rocksalt zirconium(III) nitride (Fm-3m, No. 225)
functional: PBE
Poisson's ratio ν_H in the Hill approximation: 0.252
longitudinal sound velocity v_l (polycrystalline): 7.891 km s⁻¹
isotropic aggregate V_S: 4.542 km s⁻¹
θ_D from the mean sound velocity: 653.4 K
experiment: Poisson's ratio 0.25, Debye temperature 515 K (B1, calorimetric, computed per mole of metal atoms only, low-temperature specific heat)